Calculated properties

We ran r²SCAN on HSE06 geometries on C on Si's site next to O on N's site in beta-Si3N4 (P63/m) (charge 0, spin 1/2, on the N site with 3 Si at a mean 1.73 Å, about Cs symmetry, nucleus: N with 1 C at 1.44 Å and 2 Si at 1.77 Å, 1.44 Å from the atom with the most spin) (remark: in a test radical the isotropic part was over 25% off the all-electron value) and found that its ¹⁴N isotropic hyperfine coupling constant is -0.89 MHz and its axial part b of the ¹⁴N hyperfine interaction (A∥ = a_iso + 2b) is 3.90 MHz.